We ran hybrid DFT (HSE06) on BaTeCl (C2/m) and found that its cell volume per atom is 35 Å³ per atom.

We ran hybrid DFT (HSE06) on CoPt4Fe3 (#139) (remark: not the ground state; doubtful: the cells may be in different spin or electronic states, so their differences needn't come from the stated change) and found that its DOS within ~0.4 eV of EF is 0.258 states/eV per atom and its spin polarization near EF is -23.48 %.

When Cd4In2AsPN8 (Pm) is calculated with PET-OMat-S (machine-learned potential), the Voigt–Reuss–Hill shear modulus is 54.22 GPa, the VRH Young's modulus is 141.9 GPa, the Poisson's ratio from the Hill-averaged bulk and shear moduli is 0.309, the polycrystalline longitudinal sound velocity is 5.503 km/s, the S-wave velocity of the polycrystalline material is 2.895 km/s and the ΘD (elastic) is 396.2 K.

We ran DFT (LDA) on CoPt2Pd (#123) (spins up-up-down-down) and found that its net spin moment is 0.0 μB per atom.

We ran DFT-PBEsol on Ga4B3As7 (#160) (-2% biaxial strain in the (0001) plane) and found that its cell volume per atom is 18 Å³ per atom.

When C7H8O2Te (#2) (-0.75% uniaxial strain along [010]) is calculated with r2SCAN+D3(BJ), the cell volume per atom is 11 Å³ per atom.

We ran DFT-PBEsol on Sc4WMn5 (#123) (no spin) and found that its cell parameter a is 3.039 Å, its unit-cell parameter c is 15.74 Å, its crystal density is 7.293 g/cc and its nearest-neighbor distance averaged over all atoms is 2.637 Å.

We ran DFT-PBEsol on CsYMnCl6 (P-31m) and found that its cell volume per atom is 31 Å³ per atom.

When C6N6O3 (#4) (+1.5% biaxial strain in the (001) plane) is calculated with HSE06+D3(BJ) (remark: doubtful: the cell may not be fully relaxed), the effective mass of electrons is 2.47 m₀.

We ran DFT (r2SCAN) on gallium sesquiselenide (Ga2Se3) (#169) (+0.5% biaxial strain in the (10-10) plane) and found that its effective mass of electrons is 0.18 m₀.

We ran PBE+U on LiCr11O17 (#160) and found that its cell parameter a is 5.944 Å and its unit-cell parameter c is 36.76 Å.

We ran PET-OMat-S (machine-learned potential) on Heusler MnCo2Si (Fm-3m) (+0.8% biaxial strain in the (001) plane) and found that its strain energy is 1.026 meV atom⁻¹ and its average of the two in-plane principal stresses (tension taken as positive) is 1.921 GPa.